DFT results

sodium neodymium sulfide NaNdS₂ [R-3m], biaxially strained by +1% in the (0001) plane by r2SCAN0+D4 → total magnetic moment per atom 0.75 μ_B/atom